First-principles data

[PET-OMat-S (machine-learned potential)] rhombohedral Zr3TaC2N2 (R-3m), (0001) in-plane biaxial strain of +3%: cell volume per atom = 13 Å^3/atom